Simulation summary

DFT-PBEsol predicts that a slab cut parallel to the (100) plane of Ca2Ir2In (thickness ≈ 10 Å, indices referred to the ordered cell, Y substituted for the outermost Ca) has a density of states within about 0.2 eV of the Fermi level of 0.516 states/eV per atom.